{"compound": "CaP4", "space_group": "P21/c", "system": "(010) surface, 12.9 Å film", "method": "LDA", "remark": "doubtful: it includes the strain energy of another functional's geometry", "surface energy [J/m^2]": 0.93}